DFT results

Q: What does RPBE+D4 give for diffusion of the Al vacancy in bulk Al3Sc (remark: the same calculation in r2SCAN missed its lab check)?
A: The migration energy (Em) is 1.01 eV.